Computed values

Crystal & Space group & Method & Atomic volume [Å3/atom] \\
\hline
ScPd$_2$AgGa$_2$ & P$\bar{3}$m1 & DFT-PBEsol & 16.0 \\
HgZnSn$_2$Bi$_4$ & I$\bar{4}$ & DFT (r2SCAN) & 36.6 \\